Simulation summary

HSE06@PBE run on Sn2GeSe6, two-dimensional (2D) nanosheet, +1.5% in-plane biaxial strain finished: ionisation energy = 6.40 eV
rSCAN run on Sn5Pb7Si4 (No. 156) finished: near-Fermi-level density of states (DOS, window half-width ≈ 0.4 eV) = 0.234 states/eV per atom
PBE+D3 run on In4Se3S (No. 156) finished: me* = 0.08 m_e
PBE run on Ba6In5N (No. 167), -3.6% equibiaxial strain in (11-20) finished: strain-induced change in total energy = 13.85 meV/atom, average in-plane normal stress (+ tensile, − compressive) = -1.675 GPa